First-principles data

Calculations on the etch step (*Si)SiF3 + F2(g) → *SiF + SiF4(g) (F2 breaking the last Si-Si back bond; once the site has reacted with 2 F2) on Si(111), with one F on each top Si atom (1.15 nm² cell) with HSE06-D3(BJ)//r2SCAN+rVV10 (remark: not checked against measurements; an adsorbed atom starts beneath the surface) yield an adsorption energy of the unreacted molecule (negative = exothermic) of -0.03 eV and an overall reaction energy at the most favorable site found, separated reactants to separated products of -8.13 eV.

With r2SCAN+rVV10, we obtain for the etch step (*O)SiF3 + CH2F2(g) → *OCH2F + SiF4(g) (CH2F2 breaking the last Si-O back bond; once the site has reacted with 2 HF) on amorphous SiO2 with 4.1 OH per nm² (at the Si that starts bonded to F at 1.56, F at 1.57, F at 1.57 and O at 1.60 Å, whose 1.60 Å bond breaks, 1.45 nm² cell) (remark: not checked against measurements; one patch of a glass that a learned potential made; one site of one small amorphous model; the surface is metastable, as it has a lower form) an adsorption energy of the pre-reaction complex (negative if exothermic) of -0.38 eV, an overall reaction energy (isolated reactants to isolated products) of 0.14 eV, a ΔE_rxn (separated reactants → separated products, best site found) of -0.10 eV and a final-state energy relative to the separated reactants (products still adsorbed) of -0.28 eV.